Simulation summary

Calculations on In at the Σ11 (332)[1-10] symmetric tilt grain boundary in bcc Mo (one solute atom per 0.93 nm²) with GGA-PBEsol (remark: only its sign in r2SCAN was checked against measurements) yield a change in Griffith work of interfacial separation per solute atom (Rice-Wang, negative if embrittling), solute at the energetically preferred site on either fracture surface of -1.72 eV.